Simulation summary

AlS in No. 194, temperature: 600, bands: hse06, doping: 19 by Boltzmann transport at a constant relaxation time (r²SCAN's bands fitted to HSE06's, with spin-orbit coupling) → n-type Seebeck coefficient S (10¹⁹ cm⁻³, 600 K, CRTA) -418 μV/K, electron inertial (conductivity) effective mass at 600 K for n = 10¹⁹ cm⁻³ 0.54 mₑ, n-type complexity factor Nv*K* at 600 K and n = 10¹⁹ cm⁻³ 3.7, power factor S²σ at optimal electron doping at 600 K for a relaxation time of 10 fs 36.7 μW/(cm K²), doping-optimised n-type power factor along the most favourable axis at 600 K for a 10 fs scattering time 41.9 μW/(cm K²), n-type power factor anisotropy at 600 K (best-axis peak over worst-axis value at the same doping) 1.7
CsK2ScP2O8 in No. 164 by HSE06 hybrid DFT → calculated smallest valence-to-conduction band separation at the same k-point 6.28 eV, calculated E_gap with SO coupling 6.14 eV
Zr2BaO5 in No. 62 by r²SCANh → volume 15.5 Å³ per atom
alpha-spodumene (AlLiSi2O6) by r2SCAN meta-GGA → net spin moment 0.00 μB per atom
PNF2 in Cmc21 by HSE06 hybrid DFT → calculated VBM–CBM gap 7.44 eV
Rh6SrB4 in No. 191 by r²SCAN, quasi-harmonic to first order → r2SCAN-calculated average linear thermal expansivity at room temperature 7.8 10⁻⁶/K, linear thermal expansivity α averaged from 300 K to 1000 K using the r2SCAN meta-GGA 9.0 10⁻⁶/K, mode-averaged Grüneisen parameter at room temperature calculated with the r²SCAN functional 1.75, isochoric temperature derivative of pressure at room temperature from r2SCAN 4.36 MPa/K
Al3AgAs2Te2 in No. 115 by PBEsol, with the gap widened to HSE06's → electronic dielectric constant with a scissor shift to the HSE06 band gap 8.1, total (electronic + ionic) dielectric constant with the gap shifted to that of HSE06 9.9
NaCs3S2 in No. 11 by r²SCAN+rVV10 → shear modulus μ 11 GPa, Young modulus 28 GPa
Ga2MgS4 in No. 166, temperature: 300, carriers: electrons, doping: 19 by strained cells' stresses (r²SCAN+rVV10) → longitudinal modulus M passed to AMSET 76 GPa
In2Ge2O7 in No. 227 by AMSET without the carriers' screening of phonons (r²SCAN's bands fitted to HSE06's, with spin-orbit coupling) → n-type carrier mobility at 900 K computed with AMSET 18 cm² V⁻¹ s⁻¹, peak n-type thermoelectric power factor S²σ at 900 K from AMSET 2.3 μW/(cm K²), thermoelectric power from AMSET for 10¹⁹ electrons/cm³ at 900 K -247 μV/K, peak n-type ZT at 900 K with an assumed lattice thermal conductivity 0.17, electron mobility μe at 900 K along the second-highest-mobility axis (AMSET) 18 cm² V⁻¹ s⁻¹, 1/τ_POP (electrons, pure crystal, 900 K) 367.8 per ps
SnMgAsP in No. 24 by r²SCANh → net spin moment 0.00 μB per atom
Cr2Sb2O11 in R32 by r²SCAN+U → bulk modulus B0 23 GPa
ZnCu2SiTe2S2 in No. 5 by r²SCAN+rVV10 → calculated smallest valence-to-conduction band separation at the same k-point 1.13 eV
IrSr3O6 in No. 14 by HSE06, on the structure from r²SCAN → ε∞ 4.59
BaSe2S in P-421m by r²SCAN+rVV10 → net spin moment 0.00 μB per atom
Al2FeO4 in No. 227 by r2SCAN meta-GGA → theoretical density 4.29 g/cm^3, formation energy ΔEcp relative to the most competing phases 47 meV per atom, cohesive energy 6.04 eV atom⁻¹; vs experiment: density = 4.2 g/cm³ (spinel (hercynite))